First-principles data

HSE06 on r²SCAN geometries run on a-In-Ga-O (cation ratio In:Ga = 1:5), O atom (neighbours Ga at 1.82 Å (which has 3 O), Ga at 1.87 Å (4 O), Ga at 1.91 Å (5 O); 3.06 Å from the defect) at an O vacancy holding one H (charge 0; as H on metal; the missing O was bonded to 1 In and 2 Ga; nearest metals Ga at 1.8 Å, Ga at 2.2 Å, In at 2.2 Å, Ga at 2.9 Å and Ga at 3.3 Å) (remark: not checked against measurements; a learned potential made the glass; it may ionize in a larger cell; this form is never the stable one in HSE06) finished: isotropic ¹⁷O hyperfine coupling = -60.6 MHz, principal ¹⁷O hyperfine value (smallest in size) = -52.8 MHz, principal ¹⁷O hyperfine value (middle in size) = -53.0 MHz, principal ¹⁷O hyperfine value (largest in size) = -76.0 MHz
r²SCAN run on CaO in Fm-3m, in shear on (110) along [1-10], other stresses relaxed (remark: on a k-mesh that may miss the band edges; past the first instability in r2SCAN) finished: calculated band gap (at 14% shear strain) = 3.91 eV, calculated band gap (at 17.5% shear strain) = 3.88 eV, calculated band gap (at 21% shear strain) = 3.88 eV, calculated band gap (at 24.5% shear strain) = 3.71 eV, calculated band gap (at 28% shear strain) = 3.44 eV, calculated band gap (at 31.5% shear strain) = 3.19 eV
ωB97M-V/SMD//B3LYP-D4 run on oxidation of the Ge-H bond of Ge(GeH₃)₃-H (Ge cluster model) by H₂O₂(aq) with HF(aq), one-step oxidation mechanism, with 3 additional explicit waters, etchant as a preformed complex at 1 M (remark: this method missed its lab check; the change with temperature is unreliable; B3LYP-D4 and ωB97M-V disagree, so the saddle may be misplaced; probably too high, as this functional overestimates saddles with a long O-O bond; ωB97M-V's barriers for Ge and SiGe are far above those from measured etch rates) finished: Gibbs energy barrier at 80 °C (largest rise from the reactants or any minimum reached first) = 149.4 kJ/mol, log10 of the Eyring rate per bond in s⁻¹ (80 °C, 1 mol/L of preassociated etchant) = -9.2
ωB97M-V//ωB97X-D3(BJ) run on gas-phase oxygen transfer Ir(hfac)(CO) + N2O → IrO(hfac)(CO) + N2, hfac: hexafluoroacetylacetonate finished: Eckart tunneling factor at the highest transition state (100 °C, singlet path) = 1, Eckart tunneling factor at the highest transition state (200 °C, singlet path) = 1, Eckart tunneling factor at the highest transition state (300 °C, singlet path) = 1, Eckart tunneling factor at the highest transition state (400 °C, singlet path) = 1
PBEsol run on interstitial B in a heterostructure of amorphous HfO₂ between TiN(001) electrodes, N = 8.6×10¹³ cm⁻², 1.3 Å from the electrode's outermost plane at interface 1 (remark: one site in one model; not checked against measurements) finished: formation energy at the electrode's Fermi level (against α-rhombohedral B) = 1.38 eV
optB88-vdW//rev-vdW-DF2 run on CH₂C(C)NCCHN* → CHC(C)NCCHN* + H* on Co/Si-terminated CoSi₂(110) (remark: the same calculation in rev-vdW-DF2 missed its lab check) finished: activation barrier from the adsorbed reactant = 0.60 eV
rev-vdW-DF2 run on bare Ta(110), ordered monolayer of the phosphonic acid C2H7O3P (R-PO(OH)2 → RPO3H* + ½ H2, R = ethyl), 4.35 molecules per nm², 1 per cell (remark: this kind of calculation missed its lab check) finished: monolayer thickness (from the uncoated surface's top atom to the molecules', not counting H) = 5.5 Å
r²SCAN run on non-crystalline In–Ga–Zn oxide with [In]:[Ga]:[Zn] = 3:2:1, In atom (bonded to 5 O at 2.03 to 2.29 Å), pristine, quenched model 6 (remark: such values missed their lab check, which had only other elements; a learned potential made the glass) finished: quadrupole coupling C_Q of ¹¹⁵In = 174 MHz, field-gradient asymmetry η = 0.78
LAK on r²SCAN geometries run on amorphous Ga2O3, Ga atom (bonded to 3 O and 1 H; to 4 O without the defect; 1.75 Å from the defect) at an O vacancy holding two H (charge 0; as two H on metals; the missing O was bonded to 3 Ga; nearest metals Ga at 1.8 Å, Ga at 1.9 Å, Ga at 2.0 Å, Ga at 2.8 Å and Ga at 3.2 Å) (remark: such values missed their lab check; a learned potential made the glass) finished: quadrupole coupling C_Q of ⁷¹Ga = 26.1 MHz
transition-state theory with Eckart tunneling on r²SCAN-D4//ωB97X-D3(BJ) run on homogeneous gas-phase protolytic reaction between MoF₆ and CH₃CH₂OH producing Mo(CH₃CH₂O)F₅ and HF (remark: the same calculation in ωB97M-V missed its lab check on rates) finished: log10 of the rate constant in cm³ molecule⁻¹ s⁻¹ (100 °C, high-pressure limit) = -18.8, log10 of the rate constant in cm³ molecule⁻¹ s⁻¹ (200 °C, high-pressure limit) = -18.0, log10 of the rate constant in cm³ molecule⁻¹ s⁻¹ (300 °C, high-pressure limit) = -17.4, log10 of the rate constant in cm³ molecule⁻¹ s⁻¹ (400 °C, high-pressure limit) = -16.9
r²SCAN+rVV10 run on single Ta atom adsorbed on Al(111) at a biaxial strain of −1.5% (remark: not checked against measurements) finished: hopping diffusion barrier in the easiest direction = 0.149 eV
r²SCAN+rVV10 run on β-ZrF₄ (100) surface, ligand transfer F* + Al(C2H5)3 → C2H5* + AlF(C2H5)2, which hands C2H5 to a top Zr atom (originally bonded to 6 F), surface area of 1.54 nm² per cell finished: zero-point correction to the activation barrier (from the adsorbed state) = -0.02 eV, zero-point correction to the transition-state energy (relative to the separated reactants) = 0.02 eV, zero-point correction to the adsorption energy before reaction = 0.03 eV
r²SCAN with a full core hole run on non-crystalline In–Ga–Zn oxide with [In]:[Ga]:[Zn] = 1:4:1, O atom (neighbours Ga at 1.85 Å (which has 4 O), Zn at 2.01 Å (4 O), In at 2.13 Å (6 O), Zn at 2.28 Å (4 O)), pristine structure from quench run 1, 1 eV line broadening, absolute energy scale set by the measured peak of ZnO (remark: not checked against measurements; a learned potential made the glass) finished: peak cross-section of the O K-edge absorption (1st of 3 peaks) = 1.10 Mb, peak cross-section of the O K-edge absorption (2nd of 3 peaks) = 1.00 Mb, peak cross-section of the O K-edge absorption (3rd of 3 peaks) = 0.57 Mb
HSE06 run on Si on Hf's site near the interface of Hf0.5Zr0.5O2/SiO2 on Si(001), 0.9 Å into the amorphous Hf0.5Zr0.5O2 from interface 2, the first interface of SiO2 with Hf0.5Zr0.5O2, at a site bonded to 6 O, Fermi level at the VBM of Si, against Si and hcp Hf (remark: one site in one model; not converged with the cell's size; a hybrid's energy for a metal is a doubtful reference; not checked against measurements) finished: formation energy (charge 0) = 2.16 eV
G0W0@ωB97X-D3(BJ)//ωB97X-D3(BJ) run on gaseous CH2F2, name: difluoromethane finished: binding energy of occupied level 7 (counted from the highest, with levels of like energy grouped) = 19.4 eV
HSE06 on r²SCAN geometries run on non-crystalline In–Ga–Zn oxide with [In]:[Ga]:[Zn] = 10:1:1, O atom (bonded to 4 In; 3.78 Å from the defect) at interstitial H (charge -1; as a hydroxyl; nearest metals In at 2.6 Å, In at 2.6 Å, In at 2.8 Å, In at 2.9 Å and Zn at 2.9 Å) (remark: such values missed their lab check; a learned potential made the glass; metals trap two of the electrons, and in HSE06 such forms are almost never as stable as charge +1; includes a lasting rearrangement of the glass) finished: quadrupole coupling C_Q of ¹⁷O = -2.11 MHz
r²SCAN run on layered hexagonal phase of AlN containing lithium at 8.33% and hafnium at 16.7% of the cation sites, constrained to stay flat, fully relaxed Al₃₆Hf₈Li₄N₄₈ supercell, one special quasi-random structure (remark: not checked against measurements) finished: lattice constant a = 3.396 Å, lattice constant c = 4.231 Å
PBEsol run on a-InGaZnO₄ surface at a coverage of 6.9 OH/nm², band of the bend of OH bonded to Ga (the higher in wavenumber of 2 such; one mode per cell) at the reacting site before the step O-H* + O-ZnEt* → (O)2Zn* + C2H6 (earlier: ZnEt2 binds at O-H and loses Et as C2H6), in-plane cell area of 1.2 nm² (remark: not checked against measurements; one small patch, and a learned potential made the glass; rough, from few k-points) finished: infrared intensity (per cell, summed over both in-plane directions) = 100 km/mol
r²SCAN run on a-Ga-Zn-O (cation ratio Ga:Zn = 1:5), Zn atom (bonded to 4 O at 1.96 to 2.05 Å), pristine, quenched model 5 (remark: such values missed their lab check; a learned potential made the glass) finished: quadrupole coupling C_Q of ⁶⁷Zn = 19.1 MHz, field-gradient asymmetry η = 0.86
HSE06 run on Si-Si + F complex at a regular bond near the Si₄O₅N₂/Si(001) interface, 0.1 Å deep in a-Si₄O₅N₂, measured from interface 2 (remark: one site in one model) finished: net spin moment (charge state +1) = 0.00 μB, length of the F atom's shortest bond, to Si (charge state +1) = 1.568 Å, intrinsic atomic orbital (IAO) charge of the F atom (charge state +1) = -0.53 e
RPBE on rescaled r²SCAN geometries run on NiSi in Pnma, unsupported (100) film with a thickness of 1.28 nm, made, 20-atomic-layer slab, both surfaces Si-terminated, unrelaxed spacing of 0.87 Å to the subsurface Ni layer, ordered N adlayer (5.4 atoms/nm²) on the top surface, T = 300 K, transport along [001] (remark: not checked against measurements; partly reconstructed from the ideal cut; functionals differ widely on its moments) finished: ballistic conductance per width = 5.03 G₀/nm, ballistic conductance per cross-sectional area = 0.300 ×10¹⁵ S/m², ratio to the bulk's ballistic conductance per area = 0.612, ratio to the bulk's conductivity (at the same constant relaxation time) = 0.277, ratio to the clean film's ballistic conductance (along the same crystal direction) = 0.820
LAK on r²SCAN geometries run on a-In-Zn-O (cation ratio In:Zn = 1:1), Zn atom (bonded to 4 O; 3.99 Å from the defect) at interstitial H (charge -1; as a hydroxyl; nearest metals Zn at 2.5 Å, Zn at 2.5 Å, In at 2.6 Å, In at 2.9 Å and In at 3.1 Å) (remark: such values missed their lab check; a learned potential made the glass; it may ionize in a larger cell; metals trap two of the electrons, and in HSE06 such forms are almost never as stable as charge +1; includes a lasting rearrangement of the glass) finished: quadrupole coupling C_Q of ⁶⁷Zn = 26.7 MHz
HSE06 run on interstitial O near the interface of Al2O3 on cation-terminated In0.5Ga0.5As(001), 0.7 Å into the In0.5Ga0.5As from interface 2, the lower cation-terminated (001) face of In0.5Ga0.5As against Al2O3, bonded to 1 Al + 1 Ga + 1 In at charge 0, bonded to 1 Al + 1 Ga at charge -2 (remark: one site in one model; a metastable level; the defect moves or rebonds away from this site; not converged with the cell's size; this method missed its lab check; includes rebonding) finished: mass-weighted displacement ΔQ between the charge states (-1/-2) = 22.2 amu^½ Å
HSE06-D3(BJ) on r²SCAN+rVV10 geometries run on a 4-layer stack of GaSe in AbbA CaaC AbbA BccB stacking, sites lettered from the bottom, anions in capitals (remark: not checked against measurements) finished: electrostatic potential step (vacuum above minus below) = -15.4 mV, out-of-plane 2D polarization (positive upward) = -0.136 pC/m